1. BI⁻ + H dissociation channel of electron attachment to an isolated BHI molecule: CCSD(T)//ωB97X-D3(BJ) (remark: not checked against measurements) 0 K thermochemical threshold energy 2.25 eV
2. gas-phase dissociative electron attachment e⁻ + LaCl3(SMe2) → LaCl2(SMe2)⁻ + Cl: r2SCAN-D4//ωB97X-D3(BJ) (remark: not checked against measurements; a ground state's spin is unsure) 0 K thermochemical threshold energy 4.50 eV
3. dissociative (e,2e) reaction of gas-phase CHF₂CHF leading to neutral C₂HF₃ and the H⁺ ion, parent molecule: 1,2,2-trifluoroethyl radical: PBE0-D3(BJ)//ωB97X-D3(BJ) (remark: not checked against measurements) 0 K thermochemical threshold energy 15.50 eV
4. dissociative (e,2e) reaction of gas-phase TeCl₄ leading to neutral TeCl₃ and the Cl⁺ ion: PBE0-D3(BJ)//ωB97X-D3(BJ) (remark: not checked against measurements) 0 K thermochemical threshold energy 15.45 eV
5. the gas-phase dissociative electron attachment e⁻ + AsF2Br → AsFBr + F⁻: PBE0-D3(BJ)//ωB97X-D3(BJ) (remark: not checked against measurements) 0 K thermochemical threshold energy 1.33 eV
6. gas-phase dissociative electron attachment e⁻ + Ta(NtBu)Br2 → Ta(NtBu)Br + Br⁻: ωB97M-V//ωB97X-D3(BJ) (remark: not checked against measurements; a ground state's spin is unsure; spin-contaminated) 0 K thermochemical threshold energy 1.31 eV
7. I⁻ + GeBr₂I⁺ ion-pair channel of gas-phase GeBr₂I₂ under electron impact: ωB97M-V//ωB97X-D3(BJ) (remark: not checked against measurements) 0 K thermochemical threshold energy 7.29 eV
8. GeI₃ + I⁻ channel of DEA to gaseous GeI₄: ωB97M-V//ωB97X-D3(BJ) (remark: not checked against measurements) 0 K thermochemical threshold energy -0.72 eV
9. gas-phase ion-pair formation e⁻ + GeMe3F → GeMe3⁺ + F⁻ + e⁻: ωB97M-V//ωB97X-D3(BJ) (remark: not checked against measurements) 0 K thermochemical threshold energy 8.66 eV
10. gas-phase dissociative electron attachment e⁻ + SiMe3(OPh) → SiMe2(OPh)⁻ + CH3: r2SCAN-D4//ωB97X-D3(BJ) (remark: not checked against measurements) 0 K thermochemical threshold energy 2.45 eV
11. the gas-phase dissociative electron attachment e⁻ + SiCl3(OAc) → SiCl3 + OAc⁻: r2SCAN-D4//ωB97X-D3(BJ) (remark: not checked against measurements) 0 K thermochemical threshold energy 1.60 eV
12. GeCl₃ + Cl⁻ channel of DEA to gaseous GeCl₄: r2SCAN-D4//ωB97X-D3(BJ) (remark: not checked against measurements) 0 K thermochemical threshold energy 0.11 eV
13. dissociative (e,2e) reaction of gas-phase TaCl(NH₂) leading to neutral Ta(NH₂) and the Cl⁺ ion: ωB97M-V//ωB97X-D3(BJ) (remark: not checked against measurements; a ground state's spin is unsure; spin-contaminated) 0 K thermochemical threshold energy 18.01 eV
14. the gas-phase dissociative ionization e⁻ + CHF=CH → C2H2⁺ + F + 2 e⁻, parent molecule: 2-fluorovinyl radical: ωB97M-V//ωB97X-D3(BJ) (remark: not checked against measurements) 0 K thermochemical threshold energy 13.13 eV
15. the gas-phase dissociative ionization e⁻ + Ni(CO)(PMe3) → Ni(PMe3) + CO⁺ + 2 e⁻: B2GP-PLYP-D3(BJ)//ωB97X-D3(BJ) (remark: not checked against measurements; a ground state's spin is unsure) 0 K thermochemical threshold energy 16.68 eV
16. dissociative (e,2e) reaction of gas-phase SiOCl(OH) leading to neutral SiCl(OH) and the O⁺ ion: r2SCAN-D4//ωB97X-D3(BJ) (remark: not checked against measurements) 0 K thermochemical threshold energy 19.39 eV
17. gas-phase dissociative ionization e⁻ + TaCl5(NCMe) → TaCl5 + MeCN⁺ + 2 e⁻, NCMe: acetonitrile: ωB97M-V//ωB97X-D3(BJ) (remark: not checked against measurements) 0 K thermochemical threshold energy 12.73 eV
18. gas-phase ion-pair formation e⁻ + ZnMe(O2CH) → Zn(O2CH)⁻ (rearranged) + CH3⁺ + e⁻: B2GP-PLYP-D3(BJ)//ωB97X-D3(BJ) (remark: not checked against measurements) 0 K thermochemical threshold energy 10.89 eV
19. the gas-phase ion-pair formation e⁻ + CH2FCH2 → C2H3F⁺ + H⁻ + e⁻, parent molecule: 2-fluoroethyl radical: CCSD(T)//ωB97X-D3(BJ) (remark: not checked against measurements) 0 K thermochemical threshold energy 10.93 eV
20. the gas-phase dissociative electron attachment e⁻ + SnH(NH2)3 → Sn(NH2)3 + H⁻: ωB97M-V//ωB97X-D3(BJ) (remark: not checked against measurements) 0 K thermochemical threshold energy 2.22 eV
21. gas-phase negative-ion formation process RuBr + e⁻ → Br + Ru⁻: PBE0-D3(BJ)//ωB97X-D3(BJ) (remark: not checked against measurements; an atom's spin-orbit lowering may be too small) 0 K thermochemical threshold energy 2.47 eV
22. the gas-phase dissociative electron attachment e⁻ + IrH2Cl2 → IrH2Cl + Cl⁻: B2GP-PLYP-D3(BJ)//ωB97X-D3(BJ) (remark: not checked against measurements) 0 K thermochemical threshold energy -0.11 eV
23. the gas-phase ion-pair formation e⁻ + WO2Me2 → W(O)Me2⁺ + O⁻ + e⁻: r2SCAN-D4//ωB97X-D3(BJ) (remark: not checked against measurements) 0 K thermochemical threshold energy 13.60 eV
24. Br⁻ + Mg(NH₂)⁺ ion-pair channel of gas-phase MgBr(NH₂) under electron impact: PBE0-D3(BJ)//ωB97X-D3(BJ) (remark: not checked against measurements) 0 K thermochemical threshold energy 8.08 eV
25. gas-phase DEA channel SiF₃(O₂CH) + e⁻ → SiF₃⁻ + O₂CH: B2GP-PLYP-D3(BJ)//ωB97X-D3(BJ) (remark: not checked against measurements) 0 K thermochemical threshold energy 3.22 eV
26. dissociative ionization of gas-phase SeO(OH) by electron impact to give Se(OH)⁺ + O + 2e⁻: PBE0-D3(BJ)//ωB97X-D3(BJ) (remark: not checked against measurements) 0 K thermochemical threshold energy 13.20 eV
27. the gas-phase dissociative ionization e⁻ + AlMe(CF3) → AlMe + CF3⁺ + 2 e⁻: ωB97M-V//ωB97X-D3(BJ) (remark: not checked against measurements) 0 K thermochemical threshold energy 10.72 eV
28. electron-impact ion-pair formation from gas-phase InH₃(OH₂) producing InH₃⁻ and H₂O⁺: CCSD(T)//ωB97X-D3(BJ) (remark: not checked against measurements) 0 K thermochemical threshold energy 12.41 eV
29. gas-phase dissociative ionization e⁻ + CH2Ph → Ph⁺ + CH2 + 2 e⁻, parent molecule: benzyl radical: r2SCAN-D4//ωB97X-D3(BJ) (remark: not checked against measurements) 0 K thermochemical threshold energy 13.30 eV
30. gas-phase dissociative ionization e⁻ + BH3(thf) → BH2(thf)⁺ + H + 2 e⁻, thf: tetrahydrofuran: ωB97M-V//ωB97X-D3(BJ) (remark: not checked against measurements) 0 K thermochemical threshold energy 8.94 eV
31. the gas-phase dissociative electron attachment e⁻ + TiF2Cl → TiF2⁻ + Cl: PBE0-D3(BJ)//ωB97X-D3(BJ) (remark: not checked against measurements) 0 K thermochemical threshold energy 3.91 eV
32. gas-phase dissociative ionization e⁻ + B(SiMe3)Cl2 → B(SiMe3)Cl + Cl⁺ + 2 e⁻: CCSD(T)//ωB97X-D3(BJ) (remark: not checked against measurements) 0 K thermochemical threshold energy 17.97 eV